Calculated properties

Compound  Space group  Method  Volume [Å³ per atom]
RbF2  I4/mmm  r2SCAN+rVV10  19.1